{"formula": "famatinite-type Cu3AsSe4", "case": "+1.6% uniaxial strain along [001]", "xc": "DFT-r2SCAN", "remark": "without LO-TO splitting", "maximum zone-center phonon frequency (no LO-TO splitting) [1/cm]": 225}